Computed values

formula, case, theory, remark, segregation energy from a substitutional site in bulk NiAl (negative if bound) (most stable site) [eV]
Cl_Ni substitution at the CSL Σ9 (221)[1-10] symmetric tilt boundary in NiAl (CsCl structure), A = 0.74 nm² per solute, RPBE, not checked against measurements, -1.03